First-principles data

RbBi (P2₁/c, #14); r2SCAN+rVV10; ρ: 5.53 g/cm^3; energy above the lowest-energy combination of other phases: -26 meV per atom; cohesive energy: 2.17 eV atom⁻¹
Fe₄Se₅ (P4/n, #85); r2SCAN; ρ: 4.71 g/cm^3; energy above the lowest-energy combination of other phases: -55 meV per atom; cohesive energy: 3.91 eV atom⁻¹
CN₂S₂Cl₂ (C2/m, #12); r2SCAN+D4; ρ: 1.89 g/cm^3
Mg(HF)₂(BF₄)₂ (P2₁/c, #14); r2SCAN+rVV10; ρ: 2.55 g/cm^3; energy above the lowest-energy combination of other phases: 2 meV per atom; cohesive energy: 4.74 eV atom⁻¹
MgRu (Pm-3m, #221); PBE; ρ: 6.78 g/cm^3; cohesive energy: 3.85 eV atom⁻¹; density of states at the Fermi energy: 1.47 per eV per atom
Na₃AuO (Pm-3m, #221); r2SCAN+rVV10; ρ: 5.10 g/cm^3; energy above the lowest-energy combination of other phases: 52 meV per atom; cohesive energy: 2.91 eV atom⁻¹
LiAu₂I₃ (C2/m, #12); r2SCAN+rVV10; ρ: 6.61 g/cm^3; energy above the lowest-energy combination of other phases: 49 meV per atom; cohesive energy: 2.71 eV atom⁻¹
BaMgO2 (R-3m); PBE; ρ: 5.32 g/cm^3; energy above the lowest-energy combination of other phases: 328 meV per atom; cohesive energy: 4.68 eV atom⁻¹
NaPd₃O₄ (Pm-3n, #223); PBE; ρ: 7.18 g/cm^3; energy above the lowest-energy combination of other phases: -51 meV per atom; cohesive energy: 3.83 eV atom⁻¹; density of states at the Fermi energy: 0.47 per eV per atom
B2 nickel beryllide; PBE; ρ: 6.32 g/cm^3; energy above the lowest-energy combination of other phases: -148 meV per atom; cohesive energy: 4.71 eV atom⁻¹; density of states at the Fermi energy: 0.60 per eV per atom; vs lab value: density 6.252 g/cm³ (X-ray density)
Li₂TiWO₆ (R3, #146); r2SCAN; ρ: 5.68 g/cm^3; energy above the lowest-energy combination of other phases: 11 meV per atom; cohesive energy: 5.97 eV atom⁻¹
Cs₂SnBr₂Cl₂ (I4/mmm, #139); r2SCAN+rVV10; ρ: 3.77 g/cm^3; energy above the lowest-energy combination of other phases: 7 meV per atom; cohesive energy: 3.24 eV atom⁻¹
auric fluoride (AuF₃) (C2/c, #15); r2SCAN+rVV10; ρ: 7.28 g/cm^3; energy above the lowest-energy combination of other phases: 29 meV per atom; cohesive energy: 2.74 eV atom⁻¹; vs lab value: AuF3 (P6122): density 6.7 g/cm³ (293 K, pycnometry)
GdNiO3 (Pnma); PBE; ρ: 7.94 g/cm^3; energy above the lowest-energy combination of other phases: -1 meV per atom; cohesive energy: 5.70 eV atom⁻¹; density of states at the Fermi energy: 0.19 per eV per atom
LaAgGa₂ (Cmcm, #63), spin polarization neglected; r2SCAN+rVV10; ρ: 7.28 g/cm^3; cohesive energy: 3.90 eV atom⁻¹; density of states at the Fermi energy: 0.546 per eV per atom
ZnInTe₂Br (I-42d, #122); r2SCAN+rVV10; ρ: 5.32 g/cm^3; energy above the lowest-energy combination of other phases: -2 meV per atom; cohesive energy: 2.80 eV atom⁻¹